First-principles data

* carbon (C) (space group Fd-3m), F_i, electrically neutral, paramagnetic with 1 unpaired e⁻: r2SCAN meta-GGA nearest-neighbor F–C distance 1.29 Å, F–C distance to the 2nd nearest C atom 1.58 Å, F–C distance (3rd nearest C atom) 1.94 Å, fluorine–carbon separation for the 4th to 5th closest neighbouring carbon atoms 2.00 Å